Within SevenNet-0 (machine-learned potential), CGe<sub>3</sub>Si<sub>2</sub>Sn<sub>2</sub> in Amm2 (remark: doubtful: it relaxed to a cell whose proportions differ from the given one's by over 8%) is found to have a mean atomic volume of 22 Å^3/atom.